Crystal, Case, Functional, Result
CH3CO adsorbed on Al/Ru-terminated RuAl(110), -, rev-vdW-DF2, nearest-neighbour C_ads–Ru_surf distance 2.02 angstrom; nearest-neighbour O_ads–Al_surf distance 1.88 angstrom; nearest-neighbour O_ads–Ru_surf distance 2.25 angstrom; C-H bond length of the adsorbed species 1.10 angstrom; r(C–C) within the adsorbate 1.51 angstrom; C-O bond length of the adsorbed species 1.38 angstrom
CH3NC(CH3)NCH2 adsorbed on Ru(10-15) precovered with 3.0 O per nm², 1.35 nm² cell, rev-vdW-DF2, nearest-neighbour C_ads–Ru_surf distance 2.13 angstrom; nearest-neighbour N_ads–Ru_surf distance 2.03 angstrom; length of the longest C-N bond within the adsorbed species 1.47 angstrom; r(C–C) within the adsorbate 1.52 angstrom